Calculated properties

gas-phase reaction YCp3(PH3) → YCp3 + PH3 by a collision-limit estimate on ωB97M-V//PBE0-D3(BJ) (remark: not checked against measurements; at the collision or kT/h limit) -> log10 of the upper limit to the high-pressure-limit rate constant (s⁻¹) at 300 °C 13.1